Task: estimate the HSE06-D3(BJ)//r²SCAN+rVV10 result for the reaction [C5H9O2]* + HfCl4 → Cl* + [C5H9O2]HfCl3* at a full inhibitor layer of pivalic acid (bound by tBuCOOH + OH* → C5H9O2* + H2O; 3.3 per nm²) on amorphous HfO2 with 6.7 OH/nm² (1.19 nm² of surface per supercell) (remark: not checked against measurements; one patch of a glass that a learned potential made).
Answer: reaction energy (from the separated reactants to the adsorbed products) -1.80 eV